Computed values

At the PET-OMAD-S (machine-learned potential) level, Ge3SiO8 (P2/m) (+2.4% biaxial strain in the (010) plane, other dimensions held) shows a ΔE vs. the undeformed cell of 14.34 meV atom⁻¹ and a mean in-plane stress (negative in compression) of 9.800 GPa.
At the PET-OMat-S (machine-learned potential) level, trigonal CrTiVN3 (P3m1) shows a min. optical phonon freq. at Γ (imag. as negative) of 97.71 cm-1.
At the MACE-MPA-0 (machine-learned potential) level, tetragonal HfTiVN3 (I4mm) (+2.4% biaxial strain in the (001) plane) shows a ΔE vs. the undeformed cell of 17.41 meV atom⁻¹ and a mean in-plane stress (negative in compression) of 10.57 GPa.
At the r2SCAN0 level, tetragonal ScYN2 (P4/mmm) shows a computed direct gap E_g,dir of 1.891 eV.